Calculated properties

r²SCAN+rVV10 run on initially bare Al(111), after adsorbing 1.2 N per nm², reaction NH3(g) → N(surface) + 3/2 H2(g), 0.83 nm² cell (remark: this method missed its lab check; a rebuilt layer, which a real surface needn't reach) finished: mean ΔE_rxn from zero up to this coverage = -0.42 eV